Simulation summary

[r2SCAN] ScPtPdIn in F-43m, cubic: unit-cell parameter a = 6.535 angstrom, D_calc = 10.98 g/cm^3, average nearest-neighbour interatomic distance = 2.830 angstrom, minimum interatomic distance = 2.830 angstrom
[LDA] ZrTeS4, Sb substituting for S (next to 2 Te and 1 Zr) in a sheet, 1 in 48 (remark: doubtful: the cells may differ in a second way, such as a distortion that only some of them made, so their differences needn't come from the stated change): E_vac − E_CBM = 6.12 eV
[MACE-MPA-0 (machine-learned potential)] RbSr2BiO5 in Immm, orthorhombic: lowest optical phonon frequency at Γ (imaginary shown as negative) = 53.32 cm^-1
[SevenNet-0 (machine-learned potential)] Pd4Pt4In in I4/mmm, tetragonal: single-crystal elastic constant C44 = 73.94 GPa, highest phonon frequency at q = 0 for the cell used in the calculation = 151.4 cm^-1, alloy formation enthalpy from the I4/mmm parent compounds Pt8In and Pd8In = -19.24 meV per atom, Poisson's ratio (Voigt–Reuss–Hill average) = 0.400, longitudinal wave velocity of the polycrystalline aggregate = 3.995 km/s, polycrystalline transverse sound velocity = 1.630 km/s